surface-hydroxylated m-ZrO2(-111) (4.5 OH_br/nm²), surface Zr atom (bonded to 6 O; 1.4 Å below the adsorbate-free surface's top heavy atom) beside intact adsorbed EtCOOH, surface concentration Γ = 0.75 nm⁻² by HSE06 ΔSCF on r2SCAN+rVV10 geometries (remark: its lab check passed, but had no case like this; its calibration, in a metal, may not carry over; at best metastable, as a reacted form is lower; a bond of the surface opens; less sure for a transition metal in a compound) -> Zr 3d5/2 BE (vs. E_vac of the adsorbate-free surface, one-point calibration to experiment) 186.46 eV
hydroxylated m-HfO2(-111) surface with terminal OH, bridging OH and H2O coverages of 2.3, 2.3 and 2.3 nm⁻², Zr atom (in C6H18N3Zr; bonded to 3 N, and to 2 O of the surface) of the adsorbed product of the step O-H* + Zr(NMe2)4 → O-Zr(NMe2)3* + HNMe2, surface concentration Γ = 0.76 nm⁻² by PBEsol ΔSCF on r2SCAN+rVV10 geometries (remark: its lab check passed, but had no case like this; its calibration, in a metal, may not carry over; the product may have lower forms; less sure for a transition metal in a compound) -> Zr 3d5/2 BE (vs. E_vac of the adsorbate-free surface, one-point calibration to experiment) 185.58 eV
α-cristobalite SiO2(101) with 4.9 NH2 per nm², Zr atom (in C6H18N3Zr; bonded to 3 N, and to 2 N of the surface) of the adsorbed product of the step N-H* + Zr(NMe2)4 → N-Zr(NMe2)3* + HNMe2, coverage 0.61 per nm² by PBEsol ΔSCF on r2SCAN+rVV10 geometries (remark: its lab check passed, but had no case like this; one of several forms of this termination; the surface is metastable, as it has a lower form; its calibration, in a metal, may not carry over; the product may have lower forms; less sure for a transition metal in a compound) -> Zr 3d5/2 BE (vs. E_vac of the adsorbate-free surface, one-point calibration to experiment) 184.40 eV
fluorinated ZnO(10-10) (wurtzite) with F at 11.9 per nm², Zr atom (in Cl3Zr; bonded to 3 Cl, and to 2 F and O of the surface) of reacted ZrCl4 (split into Cl3F2Zr (with F2 from the slab, on O and Zn) and Cl (on Zn)), surface concentration Γ = 0.75 nm⁻² by PBEsol ΔSCF on r2SCAN+rVV10 geometries (remark: its lab check passed, but had no case like this; the surface is metastable, as it has a lower form; its calibration, in a metal, may not carry over; other products may be lower; less sure, as electrons probably drifted into a level that the hole pulls down; less sure for a transition metal in a compound) -> Zr 3d5/2 BE (vs. E_vac of the adsorbate-free surface, one-point calibration to experiment) 188.91 eV